DFT results

hexagonal KAlSn in P6̄m2 (temperature: 300, grain: 50) was studied in Boltzmann equation in PET-MAD, on a structure that the potential relaxed and DFT didn't, where its share of the lattice thermal conductivity that is tunnelling between modes at 300 K by the Boltzmann equation in a learned potential equals 0.0 %, its share of the heat-carrying phonons' scattering that is by four-phonon collisions at 300 K by the Boltzmann equation in a learned potential equals 17 %, its free path beyond which half of the heat is carried at 300 K by the Boltzmann equation in a learned potential equals 43.7 nm and its mean lattice thermal conductivity in grains of 50 nm at 300 K by the Boltzmann equation in a learned potential equals 2.8 W/(m K). SrSc2S4 in Cmcm (temperature: 300) was studied in Boltzmann equation in PET-MAD, on a structure that the potential relaxed and DFT didn't, where its share of the lattice thermal conductivity that is tunnelling between modes at 300 K by the Boltzmann equation in a learned potential equals 11 %, its share of the heat-carrying phonons' scattering that is by four-phonon collisions at 300 K by the Boltzmann equation in a learned potential equals 13 % and its free path beyond which half of the heat is carried at 300 K by the Boltzmann equation in a learned potential equals 10.3 nm. Within Boltzmann equation in PET-MAD, on a structure that the potential relaxed and DFT didn't, tetragonal CaPdF₄ in I4/mcm (temperature: 300) is found to have a share of the lattice thermal conductivity that is tunnelling between modes at 300 K by the Boltzmann equation in a learned potential of 7 %, a share of the heat-carrying phonons' scattering that is by four-phonon collisions at 300 K by the Boltzmann equation in a learned potential of 6 % and a free path beyond which half of the heat is carried at 300 K by the Boltzmann equation in a learned potential of 21.8 nm. rhombohedral Li₃Cu₃N₂ in R32 (temperature: 300) was studied in Boltzmann equation in PET-MAD, on a structure that the potential relaxed and DFT didn't, where its share of the lattice thermal conductivity that is tunnelling between modes at 300 K by the Boltzmann equation in a learned potential equals 7 %, its share of the heat-carrying phonons' scattering that is by four-phonon collisions at 300 K by the Boltzmann equation in a learned potential equals 9 % and its free path beyond which half of the heat is carried at 300 K by the Boltzmann equation in a learned potential equals 11.6 nm. Within Boltzmann equation in PET-MAD, on a structure that the potential relaxed and DFT didn't, monoclinic Cs₄NaThP₃ in C2/m (temperature: 300) is found to have a share of the lattice thermal conductivity that is tunnelling between modes at 300 K by the Boltzmann equation in a learned potential of 30 %, a share of the heat-carrying phonons' scattering that is by four-phonon collisions at 300 K by the Boltzmann equation in a learned potential of 24 % and a free path beyond which half of the heat is carried at 300 K by the Boltzmann equation in a learned potential of 3.2 nm. tetragonal NaTcO₄ in I4₁/a (temperature: 300) was studied in Boltzmann equation in PET-MAD, on a structure that the potential relaxed and DFT didn't, where its share of the lattice thermal conductivity that is tunnelling between modes at 300 K by the Boltzmann equation in a learned potential equals 28 %, its share of the heat-carrying phonons' scattering that is by four-phonon collisions at 300 K by the Boltzmann equation in a learned potential equals 21 % and its free path beyond which half of the heat is carried at 300 K by the Boltzmann equation in a learned potential equals 3.3 nm. Within Boltzmann equation in PET-OMat, on a structure that the potential relaxed and DFT didn't, Ba2UO5 in C2/c (temperature: 300) is found to have a share of the lattice thermal conductivity that is tunnelling between modes at 300 K by the Boltzmann equation in a learned potential of 10 %, a share of the heat-carrying phonons' scattering that is by four-phonon collisions at 300 K by the Boltzmann equation in a learned potential of 6 % and a free path beyond which half of the heat is carried at 300 K by the Boltzmann equation in a learned potential of 21.5 nm. YbCl2 in Pnnm (temperature: 300) was studied in Boltzmann equation in PET-OMat, on a structure that the potential relaxed and DFT didn't, where its share of the lattice thermal conductivity that is tunnelling between modes at 300 K by the Boltzmann equation in a learned potential equals 8 %, its share of the heat-carrying phonons' scattering that is by four-phonon collisions at 300 K by the Boltzmann equation in a learned potential equals 20 % and its free path beyond which half of the heat is carried at 300 K by the Boltzmann equation in a learned potential equals 9.5 nm.